DFT results

When zirconium at an interstitial site in Si (charge +1, spin 3/2, about Td symmetry, nucleus: Zr with 10 Si at 2.52 to 2.81 Å, part of the defect and with the most spin) is calculated with PBEsol on HSE06 geometries (remark: hardly checked against measurements for such a metal; the orbital term is left out, and may be large; the isotropic part lacks core polarization), the ⁹¹Zr anisotropic hyperfine coupling constant b (A∥ = a + 2b) is 0.00 MHz.
We ran HSE06 (relaxed in HSE06) on interstitial Cl in amorphous In-Ga-Zn-O with an In:Ga:Zn atomic ratio of 1:4:1 (EF at the CBM, referenced to ½Cl2) (remark: a learned potential made the glass; not checked against measurements) and found that its standard deviation of the defect formation energy across sites (q = -1) is 0.45 eV.
We ran r2SCAN+rVV10 on the reaction GaMe3 → C3H8Ga* + H* (by C-H scission; GaMe3 = trimethylgallium) on clean Mo(110) surface (1.12 nm² surface unit cell) and found that its Bader atomic charge of the Mo atom taking part in the reaction, at the transition state is 0.35 e, its Bader atomic charge of the C atom taking part in the reaction, at the transition state is -0.60 e and its Bader atomic charge of the H atom taking part in the reaction, at the transition state is -0.26 e.
When the aqueous equilibrium [Cr(H2O)6]³⁺ + HO2⁻ ⇌ [Cr(HO2)(H2O)5]²⁺ + H2O (ligand, in any protonation state: peroxide) is calculated with PBE0-D3(BJ)/SMD//B3LYP-D4 with no outer waters (remark: the same calculation in ωB97M-V/SMD missed its lab check; the method's mean absolute error on like measurements is 8.8 log units), the lg K for complex formation at 25 °C is 23.8.
When In,Ta-codoped polar orthorhombic Hf0.5Zr0.5O2 (Pca2₁) with 3.12% In and 3.12% Ta on the cation sites (fully relaxed at zero stress, one Hf15Zr15InTaO64 special quasirandom structure, uniform switching path that exchanges the polar and spacer layers) is calculated with DFT-r2SCAN (remark: not checked against measurements), the energy difference between the reversed and initial states at fixed dopant positions is -0.4 meV per formula unit and the spontaneous polarization Ps (half the switched charge along c) is 51.6 μC cm⁻².
When the oxygen monovacancy (V_O) in m-HfO2 (threefold O site, neutral, 1e20 defects/cm³, 300 K, relaxation-time approximation) is calculated with r2SCAN + T-matrix and Boltzmann transport (remark: this method missed its lab check; the host's anharmonic force constants fit less well than usual; a lower structure may have been missed; this charge state may not be the stable one), the frequency below which phonons contribute 50% of κL is 2.2 THz and the phonon MFP at 50% thermal conductivity accumulation is 37 nm.
When the etch step (*O)3SiF + CHF3(g) → (*O)2SiF2 + *OCHF2 (CHF3 breaking the Si-O back bond) on amorphous SiO2 surface with a coverage of 4.1 OH/nm² (Si site with initial bond lengths Si-F 1.58 Å and Si-O 1.60, 1.61, 1.63 Å, breaking the 1.63 Å bond, 1.45 nm² cell) is calculated with HSE06-D3(BJ)//r2SCAN+rVV10 with a CCSD(T) cluster correction (remark: not checked against measurements; one patch of a glass that a learned potential made; one site of one small amorphous model; the reference surface relaxed to a lower form; the surface is metastable, as it has a lower form), the energy of adsorption before reaction (negative = favourable) is -0.30 eV and the energy of reaction (infinitely separated reactants to product) is -1.37 eV.
We ran harmonic transition-state theory on r2SCAN+rVV10//rev-vdW-DF2 on the reaction SiH2Br* → SiH2* + Br* on Mo/Si-terminated tetragonal MoSi2(110) (remark: the same calculation in rev-vdW-DF2 missed its lab check on barriers) and found that its log10 kf(200 °C) in s⁻¹ is 11.2, its log10 kf(300 °C) in s⁻¹ is 11.5, its log10 kf(400 °C) in s⁻¹ is 11.7 and its 300 °C reverse rate constant per site at unit coverages, log10(k/s⁻¹) is 6.0.
When a free-standing (001) slab of monoclinic (P21/c) ZrO2 with 6 cation layers (adsorbate density 2 HCl/27 Å² on each face) is calculated with one-shot HSE06 on r2SCAN+rVV10 orbitals and geometries (remark: not checked against measurements), the specific surface energy (mean of both faces, relative to the crystal and free HCl at 0 K) is -0.09 J/m2, the total energy referenced to the bulk monoclinic (P21/c) crystal and isolated HCl molecules at T = 0 K is -23.8 meV per cation and the reaction energy per HCl taken up by the bare film (negative if exothermic) is -1.308 eV.
When gas-phase W(OH)2⁺ production via e⁻ + W(OH)3 → W(OH)2⁺ + OH + 2e⁻ is calculated with ωB97M-V//ωB97X-D3(BJ) (remark: not checked against measurements; a ground state's spin is unsure), the reaction threshold energy from thermochemistry at 0 K is 11.30 eV.
When Nb4V2Si5 (space group Ibam) (r2SCAN structure, axes c < a < b) is calculated with r2SCAN + spin-orbit coupling, the mean Fermi velocity vF is 2.79 ×10⁵ m/s.
We ran HSE06-D3(BJ)//r2SCAN+rVV10 on the reaction FeH* + Cl* → Fe vacancy + FeHCl(g) at a top Fe atom (originally bonded to 5 Cl) on FeCl2(10-14) slab (surface unit cell of 1.50 nm²) (remark: not checked against measurements; a structure isn't fully relaxed; includes a rearrangement of the surface; the vacancy's form may be peculiar to r2SCAN+rVV10) and found that its energy cost of releasing the etch product from the surface into the gas phase is 3.37 eV.